Simulation summary

| compound | symmetry | functional | remark | formation energy from the elements [eV/atom] |
|---|---|---|---|---|
| Au4Ga2Sn4BiSb | No. 111 | r2SCAN | doubtful: it includes the strain energy of another functional's geometry | 0.0 |